## ZnMo$_2$O$_4$ in Fd$\bar{3}$m, (111) facet
r²SCAN+U results
specific surface energy: 1.64 J m-2

## PbZnO2 in Pbca, (102) surface
r²SCAN results
specific surface energy: 0.53 J m-2

## Ge3Se2 in P-3m1, (0001) surface
r²SCAN results
specific surface energy: 0.09 J m-2

## Ta$_4$N$_5$ in I4/m, (001) facet
r²SCAN results
specific surface energy: 1.53 J m-2

## Mg2ZnGa4 in I4/mmm, (100) surface
r²SCAN results
specific surface energy: 0.84 J m-2

## CsKPdP$_2$ in Cmcm, (350) facet
r²SCAN+rVV10 results
specific surface energy: 0.42 J m-2

## Lu$_2$Sc$_4$SiS$_5$ in C2/m, (131) facet
r²SCAN results
specific surface energy: 0.72 J m-2

## AlBNiO4 in No. 62, (112) face
r²SCAN+U results
specific surface energy: 1.59 J m-2

## ordered Hg$_{0.2}$Zn$_{0.8}$Te in P2$_1$, (10$\bar{2}$) facet
r²SCAN+rVV10 results
specific surface energy: 0.36 J m-2

## NbW$_3$ in Fm$\bar{3}$m, (211) facet
r²SCAN results
specific surface energy: 3.53 J m-2

## Li$_5$Au$_5$Sb in P3m1, (01$\bar{1}$3) facet
r²SCAN+rVV10 results
specific surface energy: 0.87 J m-2

## marcasite-type OsSb$_2$, (010) facet
r²SCAN results
specific surface energy: 1.34 J m-2

## Ti$_2$SnO$_6$ in P321, (03$\bar{3}$2) facet
r²SCAN results
specific surface energy: 1.25 J m-2

## Co$_4$Be$_2$Ge$_3$ in R$\bar{3}$m, (0001) facet, NM calculation
r²SCAN results
specific surface energy: 1.00 J m-2

## Ir$_2$Pt$_3$P$_{10}$ in Pc, (101) facet
r²SCAN results
remark: may be polar
specific surface energy: 1.59 J m-2

## Ge3P4 in P-43m, (311) surface
r²SCAN results
remark: may be polar
specific surface energy: 0.73 J m-2

## chalcopyrite BeGeP$_2$, (102) facet
r²SCAN results
specific surface energy: 1.18 J m-2

## TiV2Mo6 in P-31m, (5-1-41) surface
r²SCAN results
specific surface energy: 3.09 J m-2

## α-ThSi$_2$, (110) facet
r²SCAN results
specific surface energy: 0.97 J m-2

## ZnAu2SiTe4 in I-4, (101) surface
r²SCAN results
specific surface energy: 0.18 J m-2

## KAl$_2$GeAs in P$\bar{3}$m1, (01$\bar{1}$4) facet
r²SCAN+rVV10 results
specific surface energy: 0.61 J m-2

## Sb$_2$Se$_2$S in P6$_3$mc, (0001) facet
r²SCAN+rVV10 results
specific surface energy: 0.16 J m-2

## LiUCo$_2$B$_8$ in Pmc2$_1$, (121) facet
r²SCAN results
specific surface energy: 2.15 J m-2

## SrZn$_2$Sb$_2$ in Pnma, (001) facet
r²SCAN+rVV10 results
specific surface energy: 0.61 J m-2